First-principles data

When tetragonal AlFeLa2O6 (I4/m, tetragonal) (ε_biax = +3% in the (110) plane, all other strains zero) is calculated with MACE-MPA-0 (machine-learned potential), the strain energy is 24.95 meV atom⁻¹ and the mean in-plane stress σ_∥ (positive = tensile) is 10.77 GPa.